Computed values

Calculations on MgSO4 (space group Cmcm) (-1.5% biaxial strain in the (001) plane, other dimensions held) with PET-MAD-S 1.6 (machine-learned potential) yield an energy relative to the unstrained cell of 3.647 meV/atom and a mean in-plane stress, positive in tension of -3.680 GPa.